Computed values

## α-Bi2O3 [P21/c]
r2SCAN results
magnetization M: 0.0 Bohr magnetons per atom

## Ba2IrNbO6 [Fm-3m]
r2SCAN, of the electrons alone results
optical birefringence: 0.000
RI: 2.625